| compound | space group | method | result |
|---|---|---|---|
| BaLaPd2In4 | Amm2, #38 | r2SCAN | Ba 5p PDOS per atom integrated over occupied states 5.9; occupied Ba 5p band center relative to the Fermi level -13.81 eV; La 5d PDOS per atom integrated over occupied states 2.0; occupied La 5d band center relative to the Fermi level -2.39 eV; La 4f PDOS per atom integrated over occupied states 0.2; occupied La 4f band center relative to the Fermi level -1.63 eV |
| Ba8AgSn2 | C2/m | r2SCAN | Ba 5p PDOS per atom integrated over occupied states 6.0; occupied Ba 5p band center relative to the Fermi level -14.61 eV; Ag 4d PDOS per atom integrated over occupied states 9.9; occupied Ag 4d band center relative to the Fermi level -4.65 eV; Sn 5s PDOS per atom integrated over occupied states 1.8; occupied Sn 5s band center relative to the Fermi level -6.72 eV |
| BaNi3Ga2 | C2/m | r2SCAN | Ga 4p PDOS per atom integrated over occupied states 2.6; occupied Ga 4p band center relative to the Fermi level -2.82 eV |
| BaAg6Si2 | P4/mmm, #123 | r2SCAN | Ba 5p PDOS per atom integrated over occupied states 6.0; occupied Ba 5p band center relative to the Fermi level -13.34 eV; Ag 4d PDOS per atom integrated over occupied states 9.8; occupied Ag 4d band center relative to the Fermi level -4.95 eV; Si 3p PDOS per atom integrated over occupied states 3.5; occupied Si 3p band center relative to the Fermi level -2.80 eV |